First-principles data

monoclinic (P21/c) Hf0.5Zr0.5O2 with Mg on 6.25% of the cation sites and Nb on 12.5% of the cation sites, stress-free, one quasi-random Hf13Zr13Nb4Mg2O64 cell by PBEsol (remark: not checked against measurements) -> mean optical permittivity 5.26
monoclinic P21/c HfO2 co-doped with Ca (3.12%) and Ta (6.25%) on the cation sublattice, stress-free, one quasi-random Hf29Ta2CaO64 cell by LDA (remark: not checked against measurements) -> mean optical permittivity 5.03
t-phase HfO2 (space group P42/nmc) with 3.12 cation% Y and 3.12 cation% P, stress-free, one quasi-random Hf30YPO64 cell by r2SCAN (remark: not checked against measurements; the tetragonal cell is distorted, and is tetragonal only on average; the cell is held, and may deform if free) -> mean optical permittivity 4.63
P21/c-phase Hf0.5Zr0.5O2 with 12.5% of the cation sites taken by Gd and 6.25% of the anion sites taken by F, stress-free, one quasi-random Hf14Zr14Gd4O60F4 cell by LDA (remark: not checked against measurements) -> mean optical permittivity 4.91